{"formula": "MgAg2SiTe4", "sg": "I-4, tetragonal", "xc": "DFT-LDA", "volume [Å³/atom]": 29.5}
{"formula": "K2GeCl6", "sg": "I4/m, tetragonal", "case": "shear strain of +1.5% between the [100] and [001] directions", "xc": "HISS+SOC", "calculated smallest direct gap [eV]": 3.920}
{"formula": "CdZn4S3Te2", "sg": "R3m, rhombohedral", "case": "at a pressure of 1 GPa", "xc": "HSE12s", "volume [Å³/atom]": 24.2}
{"formula": "aluminum nitride", "sg": "F-43m, cubic", "xc": "r2SCAN meta-GGA", "mean lattice thermal conductivity at 300 K [W/(m K)]": 302.4, "mean lattice thermal conductivity at 300 K with a single isotope of each element [W/(m K)]": 303.0, "experiment": "AlN (hexagonal, P63mc): thermal conductivity = 285 W/(m K)"}
{"formula": "Ca3GeO5", "sg": "P-43m", "xc": "HSE06 hybrid DFT", "volume [Å³/atom]": 14.4}
{"formula": "SrAu2Sn2", "sg": "I4/mmm", "xc": "GGA-PBEsol", "bulk modulus [GPa]": 70}
{"formula": "Cs2SeI4", "sg": "I4/mmm", "case": "+3% biaxial strain in the (001) plane", "xc": "r2SCAN meta-GGA", "lattice constant a [Å]": 8.711, "lattice constant c [Å]": 10.09, "density [g/cm³]": 3.697, "mean distance to the nearest neighbour [Å]": 3.167, "shortest distance from Cs to its first shell of neighbours [Å]": 3.989, "longest distance from Cs to its first shell of neighbours [Å]": 3.989}
{"formula": "Y3Ru2Au", "sg": "P4/mmm", "xc": "r²SCAN+SOC", "volume [Å³/atom]": 20.6}